[optB88-vdW] Hf3TaS4Se4 (Cm): N(E) within ~0.4 eV of E_F = 0.274 states/eV per atom
[r²SCAN+D3(BJ)-ATM] Hf1 Pt2 S6 (R-3, No. 148): theoretical E_g^dir = 1.625 eV
[DFT (r2SCAN)] wolframite-type ScNbO4 (P2/c), (110) surface, 11.0 Å film: surface energy per unit area = 1.53 J/m²
[HSE06+D3(BJ)] Pt5 Se7 Te3 (P1, No. 1), P incorporated on the Te sublattice (site 3 of 3), 1 in 6 (remark: doubtful: it includes the strain energy of another functional's geometry): substitutional energy = 0.27 eV
[WC] Al9 Ni2 Sr1 (P6/mmm, No. 191): N(E) within ~0.4 eV of E_F = 0.321 states/eV per atom
[MVS] H1 La1 O1 (F-43m, No. 216), F incorporated on the O sublattice, 1 in 8 (remark: doubtful: the moment doesn't fit the electron count, so bands are partly filled on this k-mesh): total spin magnetic moment of the cell = 0.555 μ_B, highest spin moment of any atom = 0.029 μ_B
[hybrid DFT (HSE06)] (100)-oriented Hg5 S3 Se2 surface (C2, No. 5), 18.9 Å film: theoretical E_g^dir = 1.079 eV
[r²SCAN-L] Cd2Ta2O7 (C2/m): E_onset (α = 10 μm⁻¹) = 4.240 eV, R(589 nm) = 12.02 %, 589 nm refractive index = 2.061, imaginary refractive index (589 nm) = 0.000, 193 nm refractive index = 2.258, imaginary refractive index (193 nm) = 0.888
[DFT (PBEsol)] Li2 S4 Sb1 Sc1 (P2/m, No. 10): average distance between Li and its 6 nearest neighbours = 2.657 Å
[PET-OMat-S (machine-learned potential)] (10-10)-oriented potassium azide surface (R-3m, No. 166), 10.7 Å film: surface energy per unit area = 0.31 J/m²
[hybrid DFT (HSE06)] (010)-oriented Cd2 Mg1 Te3 surface (Cc, No. 9), 20.6 Å film: theoretical E_g^dir = 2.290 eV
[TM] CaAuAl2 (Cmcm), (001) surface, 14.0 Å film: work function = 4.13 eV
[DFT (r2SCAN)] Co7Cu3 (Amm2): N(E) within ~0.4 eV of E_F = 0.754 states/eV per atom, DOS spin polarization near E_F = -63.79 %, highest spin moment of any atom = 1.882 μ_B
[DFT (r2SCAN)] (010)-oriented Ba2 Se3 surface (P-1, No. 2), 14.7 Å film: electron affinity χ = 1.81 eV
[SCAN+rVV10] (010)-oriented Ba3 Ca1 Mg1 surface (Cmcm, No. 63), 12.1 Å film: work function = 2.46 eV
[hybrid DFT (HSE06)] Cd2 Cu1 Ga1 Te4 (I-42m, No. 121), Zn incorporated on the Cd sublattice, 1 in 8: substitutional energy = -0.06 eV